First-principles data

| Formula | Case | Functional | Remark | Result |
|---|---|---|---|---|
| structurally distorted (100)-oriented cubic TaN with a bare surface | surface Ta atom (bonded to H and 5 N; 0.5 Å below the adsorbate-free surface's top heavy atom) beside reacted SiHMe3 (split into C3H9Si (on N) and H (on Ta)), coverage 0.65 per nm² | r²SCAN+rVV10 | the thin slab distorts; the surface is metastable, as it has a lower form; other products may be lower | bond length Ta-H 1.79 Å; shortest bond length Ta-N 2.24 Å; longest bond length Ta-N 2.35 Å |
| α-Al2O3 | F interstitial (F_i), in the lowest form on its migration path | HSE06 hybrid DFT | a rival form or path lies close; not checked against measurements | relaxation volume (charge +1, Fermi level at the valence band top) 12.2 Å³; relaxation volume (charge +1, Fermi level at the conduction band bottom) 20.4 Å³ |
| gaseous Si(NH2)(OMe) | name: amido(methoxo)silicon | ωB97X-D3(BJ) | - | Hirshfeld charge on the Si atom 0.24 e; Hirshfeld charge on the amido ligand -0.07 e; Hirshfeld charge on the methoxo ligand -0.17 e |
| an isolated pair of neutral B and Zr atoms | lowest electronic state found, head-on collision, by centre-of-mass energy | scalar-relativistic PBE0 | not checked against measurements | distance of closest approach (at 1 eV) 1.459 Å; distance of closest approach (at 3 eV) 1.381 Å; distance of closest approach (at 10 eV) 1.224 Å; distance of closest approach (at 30 eV) 1.030 Å; distance of closest approach (at 100 eV) 0.796 Å; distance of closest approach (at 300 eV) 0.576 Å |